Calculated properties

(10-10) Hf2TiAl3 surface [P63/mmc], d_slab = 4.6 Å by r2SCAN → γ_surf 1.8 J m-2
VMoO5 [P4/n] by PBEsol+DMFT → largest screened d-shell local moment in the paramagnetic phase 0.799 Bohr magnetons, largest unscreened (instantaneous) d-shell local moment 1.589 Bohr magnetons
Hf5ZrC4N2 [P3m1], neutral antisite C on the N sublattice (CN) (site 1 of 2), supercell of 48 atoms by r2SCAN → D(E) averaged from about 0.4 eV below to about 0.4 eV above E_F 0.164 states/eV per atom
SrPbCdO2Cl2 [Cm], neutral antisite Pb on the Cd sublattice (PbCd), supercell of 28 atoms by r2SCAN → mean radial displacement of the defect's first coordination shell (positive outward) 0.275 Å, maximum host-atom displacement 0.288 Å
AuCu2Zn [Pmm2] by r2SCAN+SOC → formation energy per atom -0.1 eV atom⁻¹
(100) HfNb5C4 surface [C2/m], d_slab = 6.6 Å by mBEEF (remark: doubtful) → D(E) averaged from about 0.2 eV below to about 0.2 eV above E_F 0.884 states/eV per atom
SnGe2Se2Te [P3m1], Ga substituting for Ge (site 2 of 4), 1 in 12 by r2SCAN → unit cell dimension a 4.084 Å, c-axis lattice parameter 22.14 Å, average distance from the impurity site to the 6 nearest atoms 2.963 Å, relative variation of the volume per atom -0.013 %
Hf8C5N3 [R-3m], neutral Hf-site vacancy (VHf) (next to 4 C and 2 N), supercell of 32 atoms by PBEsol → D(E) averaged from about 0.4 eV below to about 0.4 eV above E_F 0.176 states/eV per atom
FrTl2F7 [Cmmm], neutral H interstitial, 30-atom cell, from the pure elements by HSE06 (remark: doubtful: it includes the strain energy of another functional's geometry) → E_f 2.4 eV
YSeF [P21/m], I substituting for Se (site 4 of 4), 1 in 16 by SevenNet-l3i5 (machine-learned potential) → substitutional energy 0.5 eV
Y9Zn2Ga [Cmmm] by SG4 → D(E) averaged from about 0.4 eV below to about 0.4 eV above E_F 1.218 states/eV per atom, mixing energy relative to Y3Zn and Y3Ga in the P4/mmm structure -1.296 meV/atom
(100) Zr2AuC surface [Cmcm], d_slab = 6.5 Å by HISS → D(E) averaged from about 0.2 eV below to about 0.2 eV above E_F 0.537 states/eV per atom
LaYO3 [Pmn21] by HSE06 → theoretical energy gap 3.9 eV
(11-20) ScCu4P2 surface [R-3m], d_slab = 3.9 Å by HSEsol (remark: doubtful: it includes the strain energy of another functional's geometry) → γ_surf 1.2 J m-2
CoAl2 [P4/mmm] by HSE06 → D(E) averaged from about 0.4 eV below to about 0.4 eV above E_F 0.289 states/eV per atom
Zn3CuO4 [Pm-3m] by vdW-DF-C09 → D(E) averaged from about 0.4 eV below to about 0.4 eV above E_F 0.181 states/eV per atom, Voigt–Reuss–Hill shear modulus 76.70 GPa, isotropic Young's modulus in the Voigt–Reuss–Hill (VRH) scheme 204.2 GPa, highest Gamma-point phonon wavenumber of the calculated cell 496.4 cm⁻¹, Poisson's ratio ν_H in the Hill approximation 0.331, longitudinal sound velocity v_l (polycrystalline) 6.553 km/s
Cs3RbRhO4 [Cm] by r2SCAN → magnetic moment 0.3 μB per atom
(010) BaPdCl4 surface [Pbcn], d_slab = 12.4 Å by PBEsol → γ_surf 0.2 J m-2
Mg14ZnGa [P-6m2], neutral Mg-site vacancy (VMg) (next to 1 Ga, 10 Mg and 1 Zn), supercell of 48 atoms by r2SCAN → mean radial displacement of the defect's first coordination shell (positive outward) -0.048 Å, maximum host-atom displacement 0.155 Å
Ta3MoAsP3 [Amm2], neutral Ta-site vacancy (VTa) (next to 2 As and 4 P), 24-atom host supercell, chemical potentials taken from the elemental phases by SevenNet-l3i5 (machine-learned potential) → E_f 2.3 eV
BeSnPAs [Cc], neutral P-site vacancy (VP), 32-atom host supercell, chemical potentials taken from the elemental phases by HSE06 (remark: doubtful: it includes the strain energy of another functional's geometry) → E_f 2.4 eV
MgScIrNi [F-43m] by PET-OMat-S (machine-learned potential) → Voigt–Reuss–Hill shear modulus 47.85 GPa, isotropic Young's modulus in the Voigt–Reuss–Hill (VRH) scheme 127.4 GPa, C11 159.2 GPa, C12 108.9 GPa, C44 73.54 GPa, Poisson's ratio ν_H in the Hill approximation 0.331
AlBN2 [P3m1], neutral B-site vacancy (VB), supercell of 36 atoms by PBEsol (remark: doubtful: the moment doesn't fit the electron count, so bands are partly filled on this k-mesh) → net spin magnetic moment per cell 1.222 Bohr magnetons, maximum site-projected spin moment 0.248 Bohr magnetons
Cu4Al [P213] by PBEsol → D(E) averaged from about 0.4 eV below to about 0.4 eV above E_F 0.309 states/eV per atom